{"formula": "Na4HgP2", "sg": "R-3m", "case": "+1.5% uniaxial strain along [0001]", "xc": "PBEsol+D3(BJ)", "calculated direct gap E_g,dir [eV]": 0.974}
{"formula": "C7H6Cl4N2O2", "sg": "Cc", "xc": "DSH", "calculated direct gap E_g,dir [eV]": 5.742}